Simulation summary

We ran HSE06 hybrid DFT on the F–N complex (F_O–N_O) in Si₂N₂O (Cmc2₁, orthorhombic) (remark: F_O–N_O(-2) has rearranged away from the named sites) and found that its pair binding energy (Fermi energy at the conduction band edge, isolated defects minus complex) is -0.41 eV.
When the (101̄1) surface of Mg₃Au intermetallic (P3̄c1, trigonal) (Au termination above Mg) is calculated with r2SCAN meta-GGA, the work function Φ is 3.70 eV.
We ran r2SCAN+U on the (100) surface of FeSnF4 (P-1) (ending in SnF over F, from the bulk band edges) and found that its E_vac − E_CBM is 2.43 eV.
When the Al–La complex (Al_Hf–La_Zr) in ordered Hf₀.₅Zr₀.₅O₂ (Pc, monoclinic) (ordered mixed crystal) is calculated with HSE06 hybrid DFT (remark: Al_Hf–La_Zr can rearrange into a lower defect; shallow levels aren't counted), the most negative stable charge state is -2 e.